With r2SCAN, we obtain for Mg$_2$HfZr$_3$N$_6$ (P6$_3$/mmc, No. 194) a transmittance of daylight through a film 200 nm thick of 0.00 %, a plasmonic quality −ε1/ε2 at 555 nm of 0.18, a reflectance at 555 nm of 45 % and a contrast of the reflectance between polarisations at 555 nm of 29 points.